First-principles data

Task: estimate the PBEsol result for the Pd-Au-Sn compound Pd2AuSn2 (P-3m1, trigonal).
Answer: average volume per atom 19.4 A^3/atom

Task: estimate the r2SCAN result for CdZn3S3Se (P3m1, trigonal) (remark: without LO-TO splitting).
Answer: highest Γ-point phonon frequency 338 1/cm

Q: What does r2SCAN+SOC give for Ga3AlN3As (P3m1, trigonal)?
A: The density of states N(E) averaged over approximately E_F ± 0.2 eV is 0.105 states/eV per atom.

Q: What does PET-OMAD-S (machine-learned potential) give for vanadium molybdenum nitride (VMo2N3) (R32, rhombohedral)?
A: The formation enthalpy is -0.86 eV per atom.

Task: estimate the r2SCAN+SOC result for Pb3SnS2Se2 (Cmmm, orthorhombic) (at 6 GPa).
Answer: calculated bandgap 0.00 eV

Q: What does r2SCAN give for the Ti-Mn-Fe compound Ti3Mn2Fe (P4/mmm, tetragonal) (remark: doubtful)?
A: The average volume per atom is 13.6 A^3/atom.

Task: estimate the r2SCAN result for barium gold thallium oxide (Ba2AuTlO4) (P4/mmm, tetragonal).
Answer: reflectivity at 589 nm 16.37 %, n at 589 nm 2.356, k (589 nm) 0.072, n at 193 nm 1.752 and k (193 nm) 0.964

Task: estimate the PBEsol result for potassium lutetium telluride (KLuTe2) (R-3m, rhombohedral) (remark: without LO-TO splitting).
Answer: highest Γ-point phonon frequency 147 1/cm